{"compound": "InB2NSb2", "space_group": "Cm, monoclinic", "method": "HSE06", "calculated band gap [eV]": 0.00}
{"compound": "ZrAl2Si", "space_group": "I4/mmm, tetragonal", "system": "(100) slab, film 5.7 angstroms in thickness", "method": "r2SCAN", "calculated band gap [eV]": 0.00}